Compound & Symmetry & Method & Volume [Å³/atom] \\
\hline
Ca2DyPt7P3 (calcium dysprosium platinum phosphide) & I-4m2 & r²SCAN & 17.5 \\